Simulation summary

Task: estimate the r2SCAN+U result for h-YbMnO3.
Answer: EFG tensor eigenvalue Vzz for Mn 1.53 ×10²¹ V/m², (Vxx − Vyy)/Vzz at the Mn site 0.12, magnitude of e²qQ/h at the Mn site 12.2 MHz and highest-frequency Mn NQR line 3.66 MHz

Task: estimate the r2SCAN+rVV10 result for CsAuPSeS2 (space group C2/m).
Answer: EFG tensor eigenvalue Vzz for Cs 4.42 ×10²¹ V/m², (Vxx − Vyy)/Vzz at the Cs site 0.93, magnitude of e²qQ/h at the Cs site 0.367 MHz, highest-frequency Cs NQR line 0.071 MHz, EFG tensor eigenvalue Vzz for P -1.70 ×10²¹ V/m² and (Vxx − Vyy)/Vzz at the P site 0.44